DFT results

crystal	case	method	TS bond length of the new Ge-Si bond [Å]	TS bond length of the new Cl-H bond [Å]	TS bond length of the scissile Ge-Cl bond [Å]	TS bond length of the scissile Si-H bond [Å]	lower limit of the transition-state imaginary vibrational frequency [1/cm]
H-passivated Si(110)	reaction GeCl4(g) + H* → GeCl3* + HCl(g) (exchange with a surface group; the two bonds swap partners) at a surface Si atom, 1.25 nm² cell	r²SCAN+rVV10	2.80	1.80	2.60	1.78	805